DFT results

Crystal & Symmetry & System & Theory & Remark & Result \\
\hline
Re2Al & I4/mmm & jump of one host Re atom into a neighboring Re vacancy, 2.98 Å jump with fractional vector -1, 0, 0 & RPBE & not checked against measurements & forward hop barrier 4.95 eV \\
amorphous Al2O3 on amorphous Si3N4 & - & O atom (bonded to 2 Si at 1.61 to 1.69 Å with an angle of 139°; 0.6 Å into the amorphous Si3N4 from the interface) in a stack & PBEsol ΔSCF on HSE06 geometries & atoms' shifts narrowly missed their lab check; one small model of the interface; the band offset between the layers probably has the wrong sign & O 1s core-level shift with respect to the mean binding energy in the a-Al2O3 interior 0.45 eV; initial-state O 1s core-level shift with respect to the average line position inside the a-Al2O3 0.58 eV; final-state contribution to the O 1s core-level shift relative to the mean line inside the amorphous Al2O3 -0.13 eV \\
clean ruthenium (0001) surface & - & reaction HfCl4 → HfCl3* + Cl* at a full inhibitor layer of diethyl sulfide (bound by Et2S → C2H5S* + C2H5*; 2.5 per nm²), less one molecule per cell,, in-plane cell area 1.57 nm², pressure of the gas 10 Pa & transition-state theory on optB88-vdW//r²SCAN+rVV10 & not checked against measurements; an unconfirmed saddle; the product can fall back, so it assumes a further step that takes 1 s; with estimated vibrations & log10 of the net rate per site in s⁻¹ at 150 °C, ignoring competing reactions 0.2; log10 of the net rate per site in s⁻¹ at 250 °C, ignoring competing reactions 0.3; log10 of the net rate per site in s⁻¹ at 350 °C, ignoring competing reactions 0.4 \\
gas-phase addition reaction of MoOCl4 with H2 giving MoH(OH)Cl4 & - & - & PBE0-D3(BJ)//ωB97X-D3(BJ) & not checked against measurements & enthalpy of activation at 298 K (singlet pathway, from separated reactants) 202.2 kJ/mol \\
4H-SiC & P63mc & interstitial Ti, net spin 2 μB at charge +2 and 3 μB at charge +1 & DD-r²SCAN & such values missed their lab check & vertical emission energy for radiative electron capture at charge state +2 1.12 eV; vertical absorption energy for exciting an electron from the defect at charge +1 to the conduction band 1.83 eV; vertical emission energy for radiative hole capture at charge state +1 1.67 eV; optical ionization energy (vertical) for hole detrapping from charge +2 2.38 eV \\
interstitially dissolved N at the (114)[1-10] symmetric tilt boundary in C11b MoSi2 & - & one impurity atom per 0.81 nm² & r²SCAN & not checked against measurements & energy of the solute at its most stable segregation site minus that at an interstitial site in bulk MoSi2 -2.61 eV \\
the gas-phase dissociative ionization e⁻ + NFBr → NF⁺ + Br + 2 e⁻ & - & - & r²SCAN-D4//ωB97X-D3(BJ) & not checked against measurements & thermochemical threshold at 0 K 14.08 eV \\
amorphous InGaO_x (In/Ga = 1/1) & - & O atom (bonded to 1 In and 2 Ga; 2.78 Å from the defect) at an O vacancy holding one H (charge +1; as H on metal; the missing O was bonded to 3 In; nearest metals In at 2.0 Å, In at 2.1 Å, In at 2.5 Å, Ga at 3.2 Å and In at 3.5 Å) & r²SCAN & such values missed their lab check; a learned potential made the glass & ¹⁷O NMR quadrupolar coupling parameter C_Q 6.19 MHz; asymmetry parameter of the nuclear quadrupole interaction 0.16 \\
Ru_i in amorphous GeSe2 & - & charge +3, Fermi level at the gap centre, ⟨lowest-energy site⟩ averaged over the simulation cells & DD-PBE0 on r²SCAN geometries & not checked against measurements; a learned potential made the glass; the guest binds to a flaw of the glass in some cells; charge or spin leaves the guest in some cells & insertion energy relative to an isolated Ru atom -3.70 eV \\
Ta & Im-3m & dissolved Na & PBEsol on r²SCAN geometries & the same calculation in r2SCAN missed its lab check on differences between solutes & equilibrium activation energy for diffusion by the vacancy mechanism, relative to its most stable site 3.54 eV \\
electron-impact fragmentation of CHF2CH2 gas into the positive ion CHF2⁺ and the negative ion CH2⁻ & - & parent molecule: 2,2-difluoroethyl radical & ωB97M-V//ωB97X-D3(BJ) & not checked against measurements & thermochemical threshold at 0 K 12.35 eV \\
adsorbate-free Ir(111) & - & surface Ir atom (bonded to 9 Ir, and to I and Ti of the adsorbate; 0.1 Å above the adsorbate-free surface's top heavy atom; one of 2 alike) beside reacted TiI4 (split into I2Ti (on Ir) and 2 × I (on Ir)), surface coverage 0.98 nm⁻² & r²SCAN+rVV10 & other products may be lower & shortest Ir–Ir bond 2.68 Å; longest Ir–Ir bond length 2.77 Å; Ir–I bond length to the adsorbate 2.79 Å; Ir–Ti bond length to the adsorbate 3.06 Å \\
Cu & Fm-3m & Mo-C pair (Mo on Cu's site and interstitial C), 108-site supercell & RPBE on rescaled r²SCAN geometries & not checked against measurements & E_b of the most stable configuration found (E_b > 0 for attraction) 1.344 eV \\
α-cristobalite SiO2(101) with 4.9 single Si-OH groups per nm² & - & reaction O-Hf(NEtMe)3* + iPrOH → O-Hf(NEtMe)2(OiPr)* + HNEtMe (co-reactant's ligand exchange; following O-H* + Hf(NEtMe)4 → O-Hf(NEtMe)3* + HNEtMe; the grafted Hf is bonded to one O and one OH of the surface), 1.63 nm² surface cell & r²SCAN+rVV10 & the saddle covers only part of the step & Bader partial charge of the reacting hafnium atom at the transition state 2.56 e; Bader partial charge of the reacting nitrogen atom at the transition state -1.24 e \\
adlayer of atomic Al on Al-terminated θ-CuAl2(001) & - & surface cell area 1.46 nm² & r²SCAN+rVV10//rev-vdW-DF2 & not checked against measurements & mean formation energy per adsorbate at 0.7 per nm², against Al(s) 0.16 eV; mean formation energy per adsorbate at 10.9 per nm², against Al(s) 0.02 eV; mean formation energy per adsorbate at 13.7 per nm², against Al(s) 0.01 eV; mean formation energy per adsorbate at 14.4 per nm², against Al(s) 0.02 eV; mean formation energy per adsorbate at 15.1 per nm², against Al(s) 0.03 eV; mean formation energy per adsorbate at 15.7 per nm², against Al(s) 0.03 eV \\
ZrO2 with the monoclinic P21/c crystal structure & - & epitaxially strained to the (111) plane of the polar phase at -1% biaxial strain, in its own lowest-energy orientation & r²SCAN & not checked against measurements; the monoclinic phase is strongly distorted & energy difference from the polar Pca2_1 film, E − E_film(Pca2_1) 12.3 meV per formula unit \\
gas-phase reaction [InEtCl2]2 → 2 InEtCl2 & - & - & a collision-limit estimate on r²SCAN-D4//PBE0-D3(BJ) & not checked against measurements & log10 k_∞ (s⁻¹), upper bound, 200 °C 4.6; log10 k_∞ (s⁻¹), upper bound, 300 °C 7.3; log10 k_∞ (s⁻¹), upper bound, 400 °C 9.2 \\
polar orthorhombic Hf0.5Zr0.5O2 with Ce substituting for 25% of the cations & - & no applied stress, one quasirandom Hf12Zr12Ce8O64 supercell, single-domain homogeneous reversal, Pbcm-mediated, O crossing from one side of the cation planes to the other & r²SCAN & not checked against measurements & polarization switching barrier 150.2 meV per formula unit; energy difference between the reversed and initial states at fixed dopant positions 1.8 meV per formula unit; switched charge density along c divided by two (P_s) 77.2 μC/cm² \\
amorphous sp²-bonded BN & - & one HCl molecule, at one cell's lowest site, centred 2.97 Å from the nearest atom of the undisturbed glass, closest contact H to N 2.17 Å, at rest & r²SCAN+rVV10 & the glass is a bond-switching model; for the intact gas, which may also react with the glass & QTAIM charge of the molecule -0.02 e; length of the intramolecular bond (r_intra) 1.300 Å; maximum atomic displacement of the glass 0.14 Å; glass deformation energy E_def 0.05 eV \\
Mo & Im-3m & free-standing [111] NW (diameter 1.18 nm), periodic cell of 19 atoms, current parallel to the wire, at 300 K & RPBE on rescaled r²SCAN geometries & not checked against measurements & G_ball 19.1 G₀; Sharvin conductance per unit area 1.34 ×10¹⁵ S/m²; ballistic conductance per area normalized to the bulk value 1.10; CRTA conductivity divided by the bulk value at identical τ 0.724 \\
zinc-blende GaAs & - & vacancy–hydrogen complex (V(Ga)–H(i)), charge -1, spin 1/2, about Cs symmetry, nucleus: Ga with 4 As at 2.46 to 2.49 Å, 2.47 Å from the atom with the most spin, mean of 2 alike & PBEsol on HSE06 geometries & probably depends on the cell's size & Voronoi spin population of the atom 0.025 electrons \\
electron-impact fragmentation of Nb(OH)3 gas into the positive ion Nb(OH)2⁺ and the negative ion OH⁻ & - & - & CCSD(T)//ωB97X-D3(BJ) & not checked against measurements; a ground state's spin is unsure & thermochemical threshold at 0 K 9.97 eV \\
gas-phase dissociative ionization e⁻ + GaEt2Cl → GaEt2 + Cl⁺ + 2 e⁻ & - & - & B2GP-PLYP-D3(BJ)//ωB97X-D3(BJ) & not checked against measurements & thermochemical threshold at 0 K 17.59 eV \\
isolated neutral In–I atom pair & - & lowest electronic state found, head-on collision, vs. center-of-mass energy & scalar-relativistic MP2 & not checked against measurements & closest-approach distance at 1 eV 2.034 Å; closest-approach distance at 3 eV 1.952 Å; closest-approach distance at 10 eV 1.776 Å; closest-approach distance at 30 eV 1.540 Å; closest-approach distance at 100 eV 1.250 Å; closest-approach distance at 300 eV 1.001 Å \\